Simulation summary

According to r²SCAN+rVV10, CoIr2Sc (C2/m) has a net magnetic moment μ of 0.57 μ_B/atom.
At the PBEsol+SOC level, Ca2MnN3 (P-1) shows a net magnetic moment μ of 0.00 μ_B/atom.
According to GGA-PBEsol, CoFe3Ni8 (Fmmm) has a net magnetic moment μ of 1.24 μ_B/atom.
At the GGA-PBEsol level, Al2Co3Ti (P4/mmm) shows a net magnetic moment μ of 0.07 μ_B/atom.